Co4In3Sn3 intermetallic (P2/c) by PET-OMat-S (machine-learned potential) => G_Hill 48.19 GPa, polycrystalline Young's modulus (Hill) 125.2 GPa, Hill-averaged Poisson ratio 0.299, polycrystalline P-wave velocity 4.404 km/s, shear sound speed (polycrystalline) 2.356 km/s, Debye temperature from elastic constants 299.4 K
Fe2Pt3Pd7 intermetallic (C2/m), keeping the Fe2Pt3Ni7 lattice by EAM (force field) => G_Hill 85.59 GPa, polycrystalline Young's modulus (Hill) 242.6 GPa, Hill-averaged Poisson ratio 0.417, polycrystalline P-wave velocity 5.904 km/s, shear sound speed (polycrystalline) 2.224 km/s, Debye temperature from elastic constants 332.6 K
IrCo3Al4 intermetallic (P4/mmm) by PET-OMat-S (machine-learned potential) => G_Hill 107.1 GPa, polycrystalline Young's modulus (Hill) 269.6 GPa, elastic tensor component C11 285.7 GPa, elastic tensor component C12 142.7 GPa, elastic tensor component C13 128.9 GPa, elastic tensor component C33 303.1 GPa
Ta4Hf5 intermetallic (P-3m1) by SevenNet-0 (machine-learned potential) => G_Hill 11.60 GPa, polycrystalline Young's modulus (Hill) 33.83 GPa, elastic tensor component C11 165.3 GPa, elastic tensor component C12 144.1 GPa, elastic tensor component C13 122.4 GPa, elastic tensor component C33 133.4 GPa
scheelite-type PbWO4 by PBEsol => G_Hill 25.27 GPa, polycrystalline Young's modulus (Hill) 68.12 GPa, elastic tensor component C11 115.1 GPa, elastic tensor component C12 72.07 GPa, elastic tensor component C13 52.72 GPa
Sr2GePtO6 (Fm-3m) by PET-OMAD-S (machine-learned potential) => G_Hill 92.11 GPa, polycrystalline Young's modulus (Hill) 232.2 GPa, elastic tensor component C11 300.9 GPa, elastic tensor component C12 91.94 GPa, elastic tensor component C44 84.67 GPa, Hill-averaged Poisson ratio 0.261
K5AgO2Se (P4/mmm), keeping the K5AgO2Po lattice by r2SCAN => G_Hill 10.59 GPa, polycrystalline Young's modulus (Hill) 26.67 GPa, elastic tensor component C11 35.00 GPa, elastic tensor component C12 4.93 GPa, elastic tensor component C13 10.59 GPa
titanium carbide TiC (P-6m2), keeping the WC lattice by MACE-MPA-0 (machine-learned potential) => G_Hill 54.18 GPa, polycrystalline Young's modulus (Hill) 152.7 GPa, elastic tensor component C11 376.1 GPa, elastic tensor component C12 265.6 GPa, elastic tensor component C13 180.8 GPa, elastic tensor component C33 526.1 GPa [measured: TiC (Fm-3m): shear modulus 187 GPa (single-crystal shear modulus on the glide plane); unstrained TiC (Fm-3m): Young's modulus 440 GPa]
barium rhodium iridium silicide BaRhIrSi2 (I-4m2) by PET-OMat-S (machine-learned potential) => G_Hill 47.73 GPa, polycrystalline Young's modulus (Hill) 116.1 GPa, elastic tensor component C11 179.6 GPa, elastic tensor component C12 68.53 GPa, elastic tensor component C13 40.12 GPa, elastic tensor component C33 61.06 GPa
barium palladium sulfide Ba2PdS (R-3m) by r2SCAN => G_Hill 19.55 GPa, polycrystalline Young's modulus (Hill) 49.85 GPa, elastic tensor component C11 60.77 GPa, elastic tensor component C12 21.15 GPa, elastic tensor component C13 27.03 GPa
TiNb3Co7Ag intermetallic (R3m) by PET-OMat-S (machine-learned potential) => G_Hill 94.48 GPa, polycrystalline Young's modulus (Hill) 240.9 GPa, elastic tensor component C11 327.4 GPa, elastic tensor component C12 125.0 GPa, elastic tensor component C13 107.6 GPa, elastic tensor component C33 276.7 GPa
barium bismuth selenide Ba4Bi2Se (I4/mmm) by MACE-MPA-0+D3(BJ) (machine-learned potential) => G_Hill 9.48 GPa, polycrystalline Young's modulus (Hill) 25.32 GPa, Hill-averaged Poisson ratio 0.335
ordered Cd0.2Hg0.8Se0.2Te0.8 (Imm2) by r2SCAN => G_Hill 13.92 GPa, polycrystalline Young's modulus (Hill) 37.57 GPa, Hill-averaged Poisson ratio 0.350, polycrystalline P-wave velocity 2.871 km/s, shear sound speed (polycrystalline) 1.379 km/s, Debye temperature from elastic constants 142.3 K
VW8 intermetallic (I4/mmm) by SevenNet-0 (machine-learned potential) => G_Hill 32.93 GPa, polycrystalline Young's modulus (Hill) 95.32 GPa, elastic tensor component C11 362.7 GPa, elastic tensor component C12 266.7 GPa, elastic tensor component C13 270.7 GPa, elastic tensor component C33 366.0 GPa
rubidium sodium iron hydride Rb2NaFeH6 (P-3m1) by SevenNet-0 (machine-learned potential) => G_Hill 7.49 GPa, polycrystalline Young's modulus (Hill) 19.10 GPa, elastic tensor component C11 21.28 GPa, elastic tensor component C12 9.90 GPa, elastic tensor component C13 5.11 GPa, elastic tensor component C33 50.20 GPa
barium calcium zinc phosphide BaCaZnP2 (Cmc21) by PET-OMat-S (machine-learned potential) => G_Hill 31.06 GPa, polycrystalline Young's modulus (Hill) 76.51 GPa, Hill-averaged Poisson ratio 0.232, polycrystalline P-wave velocity 4.717 km/s, shear sound speed (polycrystalline) 2.787 km/s, Debye temperature from elastic constants 313.1 K
MnBSn (P21/m) by PET-OMat-S (machine-learned potential) => G_Hill 52.36 GPa, polycrystalline Young's modulus (Hill) 125.6 GPa, Hill-averaged Poisson ratio 0.199, polycrystalline P-wave velocity 4.309 km/s, shear sound speed (polycrystalline) 2.642 km/s, Debye temperature from elastic constants 363.6 K
HfZn7 intermetallic (Fm-3m) by PET-OMAD-S (machine-learned potential) => G_Hill 31.68 GPa, polycrystalline Young's modulus (Hill) 85.85 GPa, elastic tensor component C11 120.6 GPa, elastic tensor component C12 87.58 GPa, elastic tensor component C44 48.95 GPa, Hill-averaged Poisson ratio 0.355
Mn2Fe4PtNi5 intermetallic (Pmm2) by PET-OMat-S (machine-learned potential) => G_Hill 74.25 GPa, polycrystalline Young's modulus (Hill) 182.3 GPa, Hill-averaged Poisson ratio 0.228, polycrystalline P-wave velocity 4.638 km/s, shear sound speed (polycrystalline) 2.753 km/s, Debye temperature from elastic constants 400.9 K
ordered Mg0.4Zn0.6S0.2Se0.8 (R3m) by MACE-MPA-0 (machine-learned potential) => G_Hill 21.82 GPa, polycrystalline Young's modulus (Hill) 57.63 GPa, elastic tensor component C11 89.74 GPa, elastic tensor component C12 39.51 GPa, elastic tensor component C13 31.69 GPa, elastic tensor component C33 96.81 GPa
Sc2PdGa2 intermetallic (Amm2) by MACE-MPA-0 (machine-learned potential) => G_Hill 40.06 GPa, polycrystalline Young's modulus (Hill) 103.4 GPa, Hill-averaged Poisson ratio 0.291, polycrystalline P-wave velocity 4.701 km/s, shear sound speed (polycrystalline) 2.552 km/s, Debye temperature from elastic constants 322.7 K
iron gallium carbide Fe3GaC2 (P63/mmc) by PET-OMat-S (machine-learned potential) => G_Hill 70.28 GPa, polycrystalline Young's modulus (Hill) 186.5 GPa, elastic tensor component C11 272.3 GPa, elastic tensor component C12 136.2 GPa, elastic tensor component C13 131.8 GPa, elastic tensor component C33 271.1 GPa
Mo2Mn3Al intermetallic (Cmmm) by PET-OMat-S (machine-learned potential) => G_Hill 105.4 GPa, polycrystalline Young's modulus (Hill) 273.4 GPa, Hill-averaged Poisson ratio 0.297, polycrystalline P-wave velocity 6.666 km/s, shear sound speed (polycrystalline) 3.580 km/s, Debye temperature from elastic constants 507.3 K
SbCl3 (P-31m) by r2SCAN+rVV10 => G_Hill 5.38 GPa, polycrystalline Young's modulus (Hill) 14.03 GPa, elastic tensor component C11 27.37 GPa, elastic tensor component C12 14.46 GPa, elastic tensor component C13 3.39 GPa